Calculated properties

We ran r2SCAN+U, by a search for non-collinear orders on Ba4Mo2ReO12 (R-3m) and found that its net moment μ_net with unconstrained spin directions is 0.00 μB per formula unit.

When Li2Mn4FeAlO8 (Cc) is calculated with r2SCAN+U, by a search for non-collinear orders, the net moment μ_net with unconstrained spin directions is 0.00 μB per formula unit.

When Li2Mn2GeO5 (Cmc21) is calculated with r2SCAN+U, by a search for non-collinear orders, the net moment μ_net with unconstrained spin directions is 0.00 μB per formula unit.

We ran r2SCAN, by a search for non-collinear orders on MnRh2O5H (P6_3/mmc) and found that its net moment μ_net with unconstrained spin directions is 0.00 μB per formula unit.

When ferroferric oxide (Cmcm) is calculated with r2SCAN+U, by a search for non-collinear orders, the net moment μ_net with unconstrained spin directions is 0.00 μB per formula unit.

When Fe2MoO6 (R3m) is calculated with r2SCAN, by a search for non-collinear orders, the net moment μ_net with unconstrained spin directions is 0.00 μB per formula unit.

When Cu5FeRh6O13 (P-6m2) is calculated with r2SCAN+U, by a search for non-collinear orders, the net moment μ_net with unconstrained spin directions is 0.00 μB per formula unit.

We ran r2SCAN+U, by a search for non-collinear orders on spinel nickel germanate and found that its net moment μ_net with unconstrained spin directions is 0.00 μB per formula unit.

We ran r2SCAN+U, by a search for non-collinear orders on Fe3InRh2O9 (R-3c) and found that its net moment μ_net with unconstrained spin directions is 0.00 μB per formula unit.

When CsFeO2 (Cmce) is calculated with r2SCAN+U, by a search for non-collinear orders, the net moment μ_net with unconstrained spin directions is 0.00 μB per formula unit.

We ran r2SCAN+U, by a search for non-collinear orders on Cu3FeGaRh3O9 (P3m1) and found that its net moment μ_net with unconstrained spin directions is 0.00 μB per formula unit.

We ran r2SCAN+U, by a search for non-collinear orders on Fe4Mo3O14 (P4_2/mnm) and found that its net moment μ_net with unconstrained spin directions is 4.81 μB per formula unit.

When Fe(OH)3·H2O (R3) is calculated with r2SCAN+U+rVV10, by a search for non-collinear orders, the net moment μ_net with unconstrained spin directions is 0.00 μB per formula unit.

We ran r2SCAN+U, by a search for non-collinear orders on CuFeF6 (R32) and found that its net moment μ_net with unconstrained spin directions is 0.00 μB per formula unit.

We ran r2SCAN, by a search for non-collinear orders on Ag5Fe3F14 (R-3m) and found that its net moment μ_net with unconstrained spin directions is 0.00 μB per formula unit.

We ran r2SCAN+rVV10, by a search for non-collinear orders on MnAl2Te4 (P-3m1) and found that its net moment μ_net with unconstrained spin directions is 0.00 μB per formula unit.